According to transition-state theory on RPBE with r2SCAN+rVV10's prefactor, a single Co atom adsorbed on the Cu(100) surface at a biaxial tensile strain of 3% (remark: not checked against measurements; the prefactor is assumed, and may be tenfold off) has a rate constant kex(25 °C) per path for exchange with a surface atom of 250000 s⁻¹, a rate constant kex(100 °C) per path for exchange with a surface atom of 7e+06 s⁻¹, a rate constant kex(250 °C) per path for exchange with a surface atom of 3.1e+08 s⁻¹ and a rate constant kex(400 °C) per path for exchange with a surface atom of 2.5e+09 s⁻¹.